1. tetragonal Na2MgMoO5 in #129: r²SCAN (remark: the crystal is unstable) Vox vs. Mg 2.44 V, lower limit of the electrochemical stability window vs. Mg 1.54 V, ESW width vs Mg 0.90 V